Simulation summary

Crystal & System & Functional & Remark & Result \\
\hline
OH-terminated m-HfO$_2$(-111) (terminal OH: 2.3 nm⁻², bridging OH: 2.3 nm⁻²) & surface O atom (bonded to H and Hf, and to Hf of the adsorbate; 0.1 Å above the adsorbate-free surface's top heavy atom) beside the adsorbed product of the step O-H* + HfCl4 → O-HfCl3* + HCl, surface coverage 0.76 nm⁻² & r2SCAN on r2SCAN+rVV10 geometries & the product may have lower forms & Bader charge of O (ground state) -1.32 e; Bader charge of O (with the core hole, counting its charge) -0.82 e \\
α-cristobalite SiO2(101) with 4.9 single silanols per nm² & surface O atom (bonded to Si, and to Mo of the adsorbate; 0.1 Å above the adsorbate-free surface's top heavy atom) beside the adsorbed product of the step O-MoOCl3* + H2S → O-MoOCl2(SH)* + HCl (earlier: MoOCl4 binds at O-H and loses Cl as HCl), coverage 0.61 per nm² & r2SCAN on r2SCAN+rVV10 geometries & the product may have lower forms; less sure, as electrons probably drifted into a level that the hole pulls down & Bader charge of O (with the core hole, counting its charge) -0.79 e \\
chlorinated α-Al2O3(0001), with 5.1 terminal Cl and 5.1 bridging OH per nm² & surface O atom (bonded to 3 Al; 2.8 Å below the surface's top heavy atom; one of 14 alike) & r2SCAN on r2SCAN+rVV10 geometries & - & Bader charge of O (ground state) -1.65 e; Bader charge of O (with the core hole, counting its charge) -0.93 e \\